Computed values

| Crystal | Space group | Case | Method | Conduction band minimum below the vacuum level [eV] |
|---|---|---|---|---|
| monoclinic Ag2CdSiSeTe3 | Cm | (010) slab, 4.4 Å film | r²SCAN+D3(BJ) | 3.3 |